Simulation summary

[GGA-PBEsol] Ba2TiPbO6 in Fm-3m, In substituting for Pb, 1 in 4: unit cell dimension a = 8.251 angstrom, average nearest-neighbor distance at the 6-coordinate dopant site = 2.174 angstrom, lattice volume change on a per-atom basis = -0.202 %